Simulation summary

Ni6Au2SnPb11 (Pm) was studied in PET-OMat-S (machine-learned potential), where its aggregate shear-wave velocity V<sub>S</sub> equals 1.397 km s⁻¹ and its Debye temperature (elastic) equals 164.0 K.
Within SevenNet-0 (machine-learned potential), Nb<sub>2</sub>V<sub>4</sub>MoMn (No. 65) is found to have an aggregate shear-wave velocity V<sub>S</sub> of 1.837 km s⁻¹ and a Debye temperature (elastic) of 255.1 K.
Within PET-OMat-S (machine-learned potential), Sr<sub>2</sub>Ba<sub>3</sub>CaN<sub>2</sub>Sb<sub>2</sub> (No. 69) is found to have an aggregate shear-wave velocity V<sub>S</sub> of 2.437 km s⁻¹ and a Debye temperature (elastic) of 256.5 K.
Within PBEsol, Co<sub>2</sub>Ag (No. 164) is found to have an aggregate shear-wave velocity V<sub>S</sub> of 2.412 km s⁻¹ and a Debye temperature (elastic) of 347.0 K.
VMo<sub>3</sub>B<sub>4</sub> (No. 6) was studied in SevenNet-0 (machine-learned potential), where its aggregate shear-wave velocity V<sub>S</sub> equals 3.224 km s⁻¹ and its Debye temperature (elastic) equals 500.0 K.
Within PET-OMat-S (machine-learned potential), MgZn<sub>3</sub>La<sub>4</sub>Sn<sub>4</sub> (No. 12) is found to have an aggregate shear-wave velocity V<sub>S</sub> of 2.154 km s⁻¹ and a Debye temperature (elastic) of 237.0 K.
Within SevenNet-0 (machine-learned potential), Na<sub>4</sub>SeS<sub>3</sub> (No. 156) is found to have an aggregate shear-wave velocity V<sub>S</sub> of 2.069 km s⁻¹ and a Debye temperature (elastic) of 239.9 K.
Within PET-MAD-S 1.6 (machine-learned potential), Cs<sub>4</sub>Au<sub>4</sub>I<sub>3</sub>Br<sub>9</sub> (No. 38) is found to have an aggregate shear-wave velocity V<sub>S</sub> of 0.983 km s⁻¹ and a Debye temperature (elastic) of 99.01 K.
Zr<sub>3</sub>CrO (No. 63) was studied in PBEsol, where its aggregate shear-wave velocity V<sub>S</sub> equals 3.263 km s⁻¹ and its Debye temperature (elastic) equals 430.9 K.
Within r2SCAN, PdPtSi<sub>2</sub> (No. 31) is found to have an aggregate shear-wave velocity V<sub>S</sub> of 2.775 km s⁻¹ and a Debye temperature (elastic) of 375.4 K.
Within PET-OMat-S (machine-learned potential), IrRhGa8Al2 (I422) is found to have an aggregate shear-wave velocity V<sub>S</sub> of 2.477 km s⁻¹ and a Debye temperature (elastic) of 320.1 K.
Within PBEsol, CoRh<sub>2</sub>Se<sub>3</sub>S (No. 166) is found to have an aggregate shear-wave velocity V<sub>S</sub> of 2.346 km s⁻¹ and a Debye temperature (elastic) of 304.4 K.
GaAl<sub>3</sub>P<sub>2</sub>As<sub>2</sub> (No. 38) was studied in r2SCAN, where its aggregate shear-wave velocity V<sub>S</sub> equals 3.759 km s⁻¹ and its Debye temperature (elastic) equals 445.9 K.
Within PET-MAD-S 1.6 (machine-learned potential), Ba<sub>3</sub>RaTe<sub>4</sub> (No. 221) is found to have an aggregate shear-wave velocity V<sub>S</sub> of 1.746 km s⁻¹ and a Debye temperature (elastic) of 162.8 K.
Within PET-OMat-S+D3(BJ) (machine-learned potential), La8Te3S9 (C2) is found to have an aggregate shear-wave velocity V<sub>S</sub> of 1.905 km s⁻¹ and a Debye temperature (elastic) of 199.4 K.
Within PBEsol, Ti<sub>3</sub>RhCo<sub>2</sub>Ir<sub>6</sub> (No. 10) is found to have an aggregate shear-wave velocity V<sub>S</sub> of 3.208 km s⁻¹ and a Debye temperature (elastic) of 447.5 K.
ZrTi<sub>3</sub>Ni<sub>8</sub> (No. 71) was studied in EAM (force field) (remark: doubtful: it relaxed to a cell whose proportions differ from the given one's by over 8%), where its aggregate shear-wave velocity V<sub>S</sub> equals 2.306 km s⁻¹ and its Debye temperature (elastic) equals 327.3 K.
Within MACE-MPA-0 (machine-learned potential), Pb<sub>3</sub>Sn<sub>3</sub>Te<sub>5</sub>Se (No. 12) is found to have an aggregate shear-wave velocity V<sub>S</sub> of 1.688 km s⁻¹ and a Debye temperature (elastic) of 174.2 K.
Within MACE-MPA-0 (machine-learned potential), LaSc<sub>3</sub>As<sub>4</sub>Te<sub>4</sub> (No. 6) is found to have an aggregate shear-wave velocity V<sub>S</sub> of 2.320 km s⁻¹ and a Debye temperature (elastic) of 264.8 K.
Within PBEsol, Rb2GeClBr3 (Immm) is found to have an aggregate shear-wave velocity V<sub>S</sub> of 1.531 km s⁻¹ and a Debye temperature (elastic) of 157.6 K.
Within EAM (force field), Fe<sub>4</sub>NiPt<sub>5</sub>Cu<sub>2</sub> (No. 139) is found to have an aggregate shear-wave velocity V<sub>S</sub> of 1.590 km s⁻¹ and a Debye temperature (elastic) of 231.2 K.
Within PET-OMat-S (machine-learned potential), U<sub>3</sub>RuRh<sub>2</sub>Sn<sub>3</sub> (No. 174) is found to have an aggregate shear-wave velocity V<sub>S</sub> of 1.722 km s⁻¹ and a Debye temperature (elastic) of 209.4 K.
Cd<sub>2</sub>Ir<sub>2</sub>AlSn<sub>3</sub> (No. 8) was studied in PET-MAD-S 1.6 (machine-learned potential), where its aggregate shear-wave velocity V<sub>S</sub> equals 2.033 km s⁻¹ and its Debye temperature (elastic) equals 250.4 K.
Within PET-OMat-S (machine-learned potential), Sn<sub>3</sub>Ge<sub>3</sub>Se<sub>2</sub>S<sub>2</sub>Te<sub>2</sub> (No. 8) is found to have an aggregate shear-wave velocity V<sub>S</sub> of 1.650 km s⁻¹ and a Debye temperature (elastic) of 182.7 K.
Co2Ag3Cu (P3m1) was studied in r2SCAN, where its aggregate shear-wave velocity V<sub>S</sub> equals 2.117 km s⁻¹ and its Debye temperature (elastic) equals 291.1 K.
Within MACE-MPA-0 (machine-learned potential), NaLi<sub>3</sub>Ru<sub>4</sub>O<sub>8</sub> (No. 12) is found to have an aggregate shear-wave velocity V<sub>S</sub> of 3.242 km s⁻¹ and a Debye temperature (elastic) of 508.2 K.
Within r2SCAN, Zr3NbFe4P4 (Pm) is found to have an aggregate shear-wave velocity V<sub>S</sub> of 4.283 km s⁻¹ and a Debye temperature (elastic) of 594.6 K.
Within PBEsol, GaAl<sub>3</sub>P<sub>2</sub>Sb<sub>2</sub> (No. 8) is found to have an aggregate shear-wave velocity V<sub>S</sub> of 3.069 km s⁻¹ and a Debye temperature (elastic) of 350.9 K.
Be3ZnTeS3 (R3m) was studied in PET-MAD-S 1.6 (machine-learned potential), where its aggregate shear-wave velocity V<sub>S</sub> equals 3.609 km s⁻¹ and its Debye temperature (elastic) equals 458.7 K.
Within PET-OMat-S (machine-learned potential), HfTaMnAu<sub>9</sub> (No. 139) is found to have an aggregate shear-wave velocity V<sub>S</sub> of 0.855 km s⁻¹ and a Debye temperature (elastic) of 110.5 K.
Within PBEsol, Cr2TaNbC4 (R-3m) is found to have an aggregate shear-wave velocity V<sub>S</sub> of 4.486 km s⁻¹ and a Debye temperature (elastic) of 693.3 K.
Within rigid-ion Morse (force field), Mg<sub>3</sub>ZnGe<sub>2</sub>O<sub>8</sub> (No. 166) is found to have an aggregate shear-wave velocity V<sub>S</sub> of 4.267 km s⁻¹ and a Debye temperature (elastic) of 651.4 K.